Crystal	Space group	System	Method	Result
DyAlO3	Pnma	(001) surface, 5.2 Å film	DFT-PBEsol	total magnetic moment per atom 1.0 μ_B/atom
Mg3La4Ge	P4/mmm	(110) surface, 11.1 Å film	HSE12s	calculated band-gap energy 0.0 eV